DFT results

orthorhombic BaMnO2 [No. 63] was studied in r²SCAN+rVV10, where its density equals 6.03 g/cm³, its cohesive energy equals 5.30 eV/atom and its states at Fermi level equals 0.04 per eV per atom.
Within DFT (PBE), tetragonal Cs3Mg2Cl7 [No. 139] is found to have a density of 3.18 g/cm³, an energy above competing phases of 22 meV/atom and a cohesive energy of 3.25 eV/atom.
Within DFT (r2SCAN), rhombohedral NaFeS2 [No. 160] is found to have a density of 3.21 g/cm³, an energy above competing phases of 97 meV/atom and a cohesive energy of 3.72 eV/atom.
hexagonal CaMnGe [No. 194] was studied in DFT (r2SCAN), where its density equals 4.24 g/cm³, its energy above competing phases equals 164 meV/atom, its cohesive energy equals 3.52 eV/atom and its states at Fermi level equals 0.11 per eV per atom.
Within r²SCAN+rVV10, antifluorite dimagnesium carbide is found to have a density of 2.54 g/cm³, an energy above competing phases of 153 meV/atom and a cohesive energy of 3.63 eV/atom. In the lab, Mg2C (Fm-3m) shows a density of 2.503 g/cm³ (cubic).
Within DFT (r2SCAN), rhombohedral RuTc(PO4)3 [No. 148] is found to have a density of 3.62 g/cm³ and a cohesive energy of 5.28 eV/atom.
Within DFT (r2SCAN), Pt5IrO8 [P-4m2] is found to have a density of 12.31 g/cm³, a cohesive energy of 4.74 eV/atom and a states at Fermi level of 0.622 per eV per atom.
Within DFT (r2SCAN), hexagonal ThRu3Si2 [No. 191] is found to have a density of 10.00 g/cm³, an energy above competing phases of 55 meV/atom, a cohesive energy of 6.46 eV/atom and a states at Fermi level of 0.57 per eV per atom.
monoclinic Li2Mn3CrO8 [No. 12] was studied in r²SCAN+U, where its density equals 4.27 g/cm³ and its energy above competing phases equals -2 meV/atom.
orthorhombic KRu2Ge2 [No. 70] was studied in DFT (r2SCAN), where its density equals 6.09 g/cm³, its energy above competing phases equals 84 meV/atom, its cohesive energy equals 4.38 eV/atom and its states at Fermi level equals 0.45 per eV per atom.
monoclinic MnFeVO5 [No. 15] was studied in r²SCAN+U, where its density equals 4.03 g/cm³.
monoclinic LaScSiO5 [No. 15] was studied in DFT (PBE), where its density equals 4.58 g/cm³, its energy above competing phases equals 29 meV/atom and its cohesive energy equals 6.85 eV/atom.
monoclinic RbSb2O5F [No. 8] was studied in r²SCAN+rVV10, where its density equals 4.67 g/cm³, its energy above competing phases equals 53 meV/atom and its cohesive energy equals 4.23 eV/atom.
triclinic MoSI [No. 2] was studied in r²SCAN+rVV10, where its density equals 5.97 g/cm³, its energy above competing phases equals 146 meV/atom and its cohesive energy equals 4.10 eV/atom.
Within r²SCAN+U, beta-titanium(III) chloride is found to have a density of 2.41 g/cm³ and an energy above competing phases of 29 meV/atom. Measurements on TiCl3 (phase not stated) find a density of 2.66 g/cm³ (298 K).
α-LiAlO2 [R-3m] was studied in r²SCAN+rVV10, where its density equals 3.45 g/cm³, its energy above competing phases equals -89 meV/atom and its cohesive energy equals 5.78 eV/atom. Measurements on LiAlO2 (R-3m) find a density of 3.401 g/cm³ (α).
Within DFT (r2SCAN), SrNi2GeP [P4/nmm] is found to have a density of 6.06 g/cm³, a cohesive energy of 4.36 eV/atom and a states at Fermi level of 0.603 per eV per atom.
Within r²SCAN+U, monoclinic MnFeO2(OH)2 [No. 9] is found to have a density of 4.36 g/cm³.
trigonal NiSnWO6 [No. 149] was studied in r²SCAN+U, where its density equals 7.40 g/cm³ and its energy above competing phases equals 191 meV/atom.
Within r²SCAN+rVV10, cubic CsCuCl2 [No. 205] is found to have a density of 3.04 g/cm³, an energy above competing phases of 99 meV/atom and a cohesive energy of 3.30 eV/atom.
Within DFT (r2SCAN), orthorhombic Ag2CdGeS4 [No. 31] is found to have a density of 4.77 g/cm³, an energy above competing phases of -10 meV/atom and a cohesive energy of 3.26 eV/atom. When it is measured, the density is 4.8334 g/cm³ (orthorhombic, Pmn2_1, X-ray density).
Within DFT (PBE), monoclinic Zn2BeO3 [No. 9] is found to have a density of 5.08 g/cm³ and a cohesive energy of 4.36 eV/atom.
Within DFT (r2SCAN), tetragonal MnCoSb [No. 131] is found to have a density of 7.73 g/cm³, an energy above competing phases of 106 meV/atom, a cohesive energy of 3.58 eV/atom and a states at Fermi level of 0.50 per eV per atom.
Within r²SCAN+U, La4Ni3O9 [Immm] is found to have a density of 7.01 g/cm³ and an energy above competing phases of 100 meV/atom.